1. InGaAl2S5O (space group P1), +3% biaxial strain in the (001) plane: GGA-PBEsol average electron effective mass 0.18 m0
2. SrCaSn2O6 (space group Fm-3m): GGA-PBEsol average electron effective mass 0.21 m0
3. Ca$_2$SnTiO$_6$ (space group P4/mmm): GGA-PBE average electron effective mass 0.67 m0
4. PbSi$_2$C$_3$ (space group P6$_3$mc), (11$\bar{2}$0) plane strained biaxially by +3%, remaining dimensions unchanged: GGA-PBEsol (remark: doubtful: the gap is so narrow that the bands may be inverted) average electron effective mass 0.61 m0
5. Bi$_2$Sb$_4$Te$_9$, atomically thin sheet, in-plane strain: -2%, biaxial: rSCAN average electron effective mass 0.11 m0
6. Hf$_2$ZrSnO$_8$ (space group Pmm2): GGA-PBE average electron effective mass 0.45 m0
7. InGa$_2$P$_3$ (space group I$\bar{4}$m2), shear strain of +6.75% between the [100] and [001] directions: GLLB-SC average electron effective mass 0.20 m0
8. GeSi$_3$O$_8$ (space group P$\bar{4}$m2), at a pressure of 3 GPa: rev-vdW-DF2 average electron effective mass 0.85 m0
9. ScAl$_2$BN$_4$ (space group Pm): GGA-PBEsol average electron effective mass 0.55 m0
10. KLiTa$_2$O$_6$ (space group R3m): DFT-LDA average electron effective mass 1.34 m0
11. dicesium oxide (Cs$_2$O) (space group R$\bar{3}$m): revPBE+D3(BJ) (remark: doubtful: it relaxed to a cell whose proportions differ from the given one's by over 8%) average electron effective mass 0.37 m0
12. Ga$_4$PAs$_3$ (space group R3m), under uniaxial strain of -1.5% in the [0001] direction: GGA-PBE average electron effective mass 0.04 m0; vs lab value: GaP0.25As0.75 (alloy, F-43m): electron mass = 0.15 m_e (5.7e+18 carriers per cm³, 300 K, n-type, reflectivity and Faraday rotation)